crystal & space group & theory & volume per atom [Å^3/atom] \\
\hline
monoclinic BaMo3(BO3)4 & C2 & r2SCAN+U & 11.5 \\